With r2SCAN+SOC, we obtain for holes in the valence band of lithium hexahydroxyplatinate (P$\bar{3}$, No. 147) (remark: The holes are so heavy that they may hop rather than move in bands, which the calculation assumes) an absolute Seebeck coefficient S(T = 300 K) at doping level N = 1e+18 cm⁻³ of 819 uV/K, an absolute Seebeck coefficient S(T = 300 K) at doping level N = 1e+19 cm⁻³ of 621 uV/K, an absolute Seebeck coefficient S(T = 300 K) at doping level N = 1e+20 cm⁻³ of 422 uV/K and an absolute Seebeck coefficient S(T = 300 K) at doping level N = 1e+21 cm⁻³ of 222 uV/K.